| compound | symmetry | functional | real part of the dielectric constant at a wavelength of 633 nm | imaginary part of the dielectric constant at a wavelength of 633 nm |
|---|---|---|---|---|
| Y3Ni2Cu4 | C2/m | r2SCAN meta-GGA | -5.2 | 17 |
| Mg6AuIn | P4/mmm | r2SCAN meta-GGA | -25 | 19 |
| CaCu4Ag | F-43m | r2SCAN meta-GGA | -7.5 | 12 |
| Zr5Bi | Cmmm | r2SCAN meta-GGA | 2.8 | 19 |
| Ba5Ag6 | Cmmm | r2SCAN meta-GGA | -5.5 | 11 |
| lanthanum manganite | P63/mmc | r²SCAN+U | 4.4 | 0.98 |
| Mo2Rh3Ir3 | Amm2 | r2SCAN meta-GGA | 9.5 | 51 |
| Y3Mg2Zr2 | Cmmm | r2SCAN meta-GGA | -3.9 | 19 |